Formula & Space group & Case & Theory & Density of states within about 0.4 eV of the Fermi level [states/eV per atom] \\
\hline
tetragonal Co$_{9}$NbTaTi & P4mm & +3% equibiaxial strain in (110) & PW91 & 1.185 \\